First-principles data

According to PBE0-D3(BJ)/SMD//B3LYP-D4, the aqueous cleavage of the Si-O bond of Si(OH)3-OAl(OH)3⁻ (a cluster model of a silicate of Al) by OH⁻ (3 further explicit waters, etchant at 1 mol/L, associative path) (remark: this method missed its lab check; continuum solvation is poor at so high a charge; includes the metal's uptake of water; the metal may hold too few waters; forms with a further bridge, which can be much lower, were left out) has a Gibbs energy of the product complex relative to the separated reactants (25 °C) of 9.0 kJ/mol. At the r2SCAN meta-GGA level, a Zn atom (bonded to 4 O; 3.45 Å from the defect) at an O vacancy holding one H (charge +1; as H on metal; the missing O was bonded to 1 In and 2 Ga; nearest metals Ga at 1.6 Å, Ga at 2.8 Å, In at 2.8 Å, In at 2.9 Å and Zn at 3.2 Å) in amorphous 1:2:1 indium-gallium-zinc oxide (remark: not checked against measurements; a learned potential made the glass; without the cell's charged background, about 0.2 eV higher per unit of positive charge; with the core hole its sign may differ) shows an initial-state Zn 1s binding-energy shift (relative to its element's mean in the defect-free film) of 0.03 eV and an initial-state Zn 1s binding-energy shift (relative to the same atom without the defect) of 0.00 eV. At the optB88-vdW on rev-vdW-DF2 geometries level, an ordered monolayer of the sulfonic acid C18H38O3S (R-SO3H → RSO3* + ½ H2, R = octadecyl) on clean Ir(111) single-crystal surface (5.24 molecules per nm², 1 per cell) (remark: not checked against measurements; a thicker slab probably binds a little more strongly) shows a reaction energy per molecule (from the uncoated surface and the gas, negative if favourable) of -2.83 eV. At the r²SCAN on HSE06 geometries level, the (O_N–Zr_Al) defect complex in AlN (aluminium nitride) (charge +1, spin 1/2, about Cs symmetry, nucleus: Al with 4 N at 1.88 to 1.90 Å, 3.28 Å from the atom with the most spin, mean of 2 alike) (remark: the isotropic part lacks core polarization) shows an isotropic ²⁷Al hyperfine coupling a of 4.59 MHz and an axial ²⁷Al hyperfine coupling b (A∥ = a + 2b) of 0.81 MHz. According to LAK with a full core hole on r²SCAN geometries, an O atom (neighbours In at 2.12 Å (which has 6 O), In at 2.14 Å (5 O), In at 2.15 Å (6 O)) in low-density a-InGaZnO₄ (ρ = 5.24 g/cm³) (defect-free, quenched sample 8, 1 eV broadening, energy scale calibrated to ZnO's measured peak) (remark: such values missed their lab check; a learned potential made the glass) has an onset of the O K-edge absorption (where the cross-section reaches 0.25 Mb) of 531.13 eV, a centroid of the O K-edge absorption (over 528 to 548 eV) of 538.09 eV, a peak energy of the O K-edge absorption (1st of 2 peaks) of 532.7 eV and a peak energy of the O K-edge absorption (2nd of 2 peaks) of 538.9 eV. According to RPBE on r²SCAN geometries, diffusion of interstitial iridium in MoN (molybdenum mononitride) in Pnma (axes b < c < a) (remark: not checked against measurements; the perfect host can distort, which makes this less sure) has a migration barrier (along [010]) of 2.07 eV, a migration barrier (within the (100) plane) of 2.33 eV, a migration barrier (in all three dimensions) of 2.64 eV and a solution energy at the highest saddle (against bulk Ir) of 9.78 eV. At the r²SCAN+rVV10 level, single Si atom on free-standing 1H-WS₂ (monolayer), two S vacancies, one per face, at the shortest possible distance (where it lands) (remark: bonds of the sheet break open) shows a distance from the sheet's mid-plane of 1.36 Å, a Bader charge of Si of 0.36 e, a magnetic moment in the PAW sphere of Si of 0.00 μB, a shortest distance from the guest Si to the sheet's W of 2.34 Å, a largest displacement of an atom of the sheet of 0.32 Å and a net spin moment of 0.00 μB. According to HSE06 (relaxed in HSE06) + transition-state theory with r²SCAN prefactors, H_i in a-Ga-Zn-O (Ga:Zn = 1:2) (mean over samples) (remark: a learned potential made the glass; the activation energy is too high, to judge by measurements) has a log10 of the defect's diffusivity in cm²/s (at 100 °C, Fermi level at the conduction band minimum, with trapping at charge -1) of -18.9 and a log10 of the defect's diffusivity in cm²/s (at 200 °C, Fermi level at the conduction band minimum, with trapping at charge -1) of -15.2. According to r²SCAN+rVV10, Re adatom on free-standing 1L 1H-MoTe₂ with one V_Mo point defect (at the transition state for passing through) has a distance from the sheet's mid-plane of 1.46 Å, a Bader charge of Re of 0.09 e, a Hirshfeld moment of Re of 0.08 μB, a net spin moment of 1 μB, a shortest Re-Mo distance of 2.38 Å and a shortest Re-Te distance of 2.49 Å. At the r²SCAN on HSE06 geometries level, the (Si_Al–Hᵢ) defect complex in theta-aluminum(III) oxide (charge +1, spin 1/2, on the Al site with 4 O at a mean 1.77 Å, about C1 symmetry, nucleus: O with 1 Si at 1.70 Å and 3 Al at 2.01 to 2.13 Å, 2.15 Å from the atom with the most spin) (remark: this charge is never the stable one) shows a quadrupole coupling eQVzz/h of ¹⁷O of -3.50 MHz and a net spin on the atom (in its Voronoi cell) of 0.047 electrons. According to r2SCAN meta-GGA, the (Sc_Ga–Nᵢ) defect complex in GaN (gallium mononitride) (charge -1, C1 symmetry, local vibrational mode: the 5th highest of 5, in a phonon gap) (remark: the structure may be metastable in r2SCAN) has a share of the mode's kinetic energy (on an N 1.45 Å from the defect's N) of 0.41, a share of the mode's kinetic energy (on the defect's N) of 0.27, a share of the mode's kinetic energy (on a Ga 1.80 Å from the defect's N) of 0.11, a share of the mode's kinetic energy (on a nearby Ga) of 0.04 and an angle of the motion from the c axis (for the defect's N) of 13 degrees. According to ωB97X-D3(BJ), the reactant complex of the gas-phase reaction Ru(C2H5)Cp(CO)2 + Si(OH)3(Si(OH)3) → Ru(Si(OH)3)Cp(CO)2 + Si(OH)3(CH2CH3) (singlet; second reactant: a molecular model of an oxygen vacancy, which is an Si-Si bond; surface modeled: silica) has an entropy at 298 K and 1 bar relative to the separated reactants of -189.1 J/(mol K) and a total Hirshfeld charge on the first reactant's atoms of 0.02 e. According to RPBE at r²SCAN's lattice, the (N_O–Sc_Hf) defect complex in o-hafnium(IV) oxide in Pca2₁ (charge +2, at a 3-fold site of O, C1 symmetry, local vibrational mode: the only one) (remark: its lab check passed, but had no case like this) has a harmonic wavenumber of 910 cm-1. According to r²SCAN with semicore states, an O atom (bonded to 2 Ga and 2 Zn at 1.85 to 2.36 Å) in a-GaZnO (Ga:Zn = 2:1) (defect-free, quenched sample 3) (remark: such values missed their lab check; a learned potential made the glass) has a quadrupole coupling C_Q of ¹⁷O of -4.23 MHz. At the r²SCAN+rVV10 level, a Cl atom (in ClH2Si; bonded to Si, and to La of the surface) of reacted SiH2Cl2 (split into ClH2Si (on La and O) and Cl (on La)) on clean hexagonal La₂O₃(0001) (coverage 0.83 per nm²) (remark: other products may be lower) shows a bond length Cl-Si of 2.11 Å, a bond length Cl-La (to the surface) of 3.21 Å and a height above the adsorbate-free surface's top heavy atom of 2.6 Å. At the r²SCAN with HSE06 band edges level, the point defect Pt_In in InAl₃P₄ in P4̄3m (an ordered alloy, in the growth that favours it most, with chemical potentials relative to the elements of -1.34 eV for Pt and -0.24 eV for In) (remark: an unsure finite-size correction; not checked against measurements) shows a formation energy with Fermi level at valence band top (charge -3) of 8.74 eV. According to r²SCAN on r²SCAN+rVV10 geometries, a C atom (in CH3Ga; bonded to 3 H and Ga) of reacted GaMe3 (split into CH3Ga (on Pt) and 2 × CH3 (on Pt)) on uncovered (111) face of platinum (coverage 0.94 per nm²) (remark: other products may be lower) has a Bader charge of C (ground state) of -0.43 e, a Bader charge of C (with the core hole, counting its charge) of -1.20 e and an adsorbate's gain of Bader electrons with the core hole (which overstates the charge transfer) of 0.76. At the HSE06 on r²SCAN geometries level, an O atom (neighbours Ga at 1.89 Å (which has 6 O), In at 2.23 Å (6 O), In at 2.26 Å (6 O), In at 2.28 Å (4 O); 3.51 Å from the defect) at an O vacancy (charge 0; the missing O was bonded to 2 In and 2 Ga; nearest metals In at 1.7 Å, Ga at 1.7 Å, In at 2.1 Å, Ga at 2.9 Å and Ga at 3.6 Å) in a-InGaO (In:Ga = 2:1) (remark: such values missed their lab check; a learned potential made the glass; includes a lasting rearrangement of the glass; the sign means little, as η is near 1) shows a quadrupole coupling C_Q of ¹⁷O of 1.93 MHz and a field-gradient asymmetry η of 0.99. At the LAK on r²SCAN geometries level, a Ga atom (neighbours O at 1.91, 1.91, 1.92 and 1.99 Å; H at 1.64 Å; nearest metal Ga at 2.75 Å; 1.64 Å from the defect) at an O vacancy with one H 2.6 Å away (charge -1; as H on metal; the missing O was bonded to 4 Ga; the metals nearest to the vacant site are Ga at 1.5 Å, Ga at 1.8 Å, Ga at 2.3 Å, Ga at 2.3 Å and Ga at 3.3 Å) in a-Ga₂O₃ (remark: such values missed their lab check; a learned potential made the glass; metals trap two of the electrons) shows a quadrupole coupling C_Q of ⁷¹Ga of 11.4 MHz and a field-gradient asymmetry η of 0.53. At the PBEsol on r²SCAN+rVV10 geometries level, a wurtzite Al₀.₆₇Sc₀.₃₃N(0001) capacitor with short-circuited Mo(110) electrodes (8 cation planes thick, ordered alloy with zigzag chains of the rarer cation, bcc Mo strained to fit the film, abrupt single-domain model, with W in place of the metal of the electrode's first plane at its top interface) (remark: not checked against measurements; such voltages were far off in lab checks, mostly with the wrong sign) shows a built-in voltage (top electron barrier minus bottom, at zero displacement field) of 0.00 V. At the RPBE//r²SCAN+rVV10 level, the etch step (*O)2(*S)SiF + HF(g) + NH3(g) → (*O)(*S)SiF2 + *OH + NH3(g) (HF breaking the Si-O back bond, with NH3 as the proton's relay; S in place of one of the site's O neighbours) on α-cristobalite SiO₂(101) with a single-silanol density of 4.9 × 10^14 cm⁻² (1.63 nm² cell) (remark: not checked against measurements; the product is barely a minimum) shows a reaction energy (from the separated reactants to the adsorbed products, before desorption) of 0.35 eV. According to PBEsol on HSE06 geometries, the (Ag_Zn–N_O) defect complex in ZnO (zinc monoxide) (charge +3, spin 1/2, about Cs symmetry, nucleus: Zn with 3 O at 1.89 to 1.93 Å, 2.82 Å from the atom with the most spin, mean of 2 alike) has a quadrupole coupling eQVzz/h of ⁶⁷Zn of 53.7 MHz and a net spin on the atom (in its Voronoi cell) of 0.013 electrons. According to r²SCAN+rVV10, a vacuum-separated ZrO₂ (111) slab containing 6 cation layers and constructed from the monoclinic structure (space group P21/c) (bare, doped with 1 Si for Zr per 49 Å² cell, dopants in the second cation layer) (remark: not checked against measurements) has a mean effective coordination number of Si of 4.0, a mean bond length of Si of 1.653 Å, a mean Bader charge of Si of 3.20 e and a mean change in the bond vectors far from the dopants of 0.04 Å. At the DD-PBE0 level, oxygen vacancy in 3:2:1 amorphous In-Ga-Zn oxide (In:Ga:Zn cation ratio) (mean over sites) (remark: a learned potential made the glass; not checked against measurements; some of its traps are shallow in r2SCAN, and may ionise in a larger cell; at some sites another trap is over 1 eV lower) shows a transition level below conduction band (+2/0, after any downhill hop at each charge) of -0.13 eV.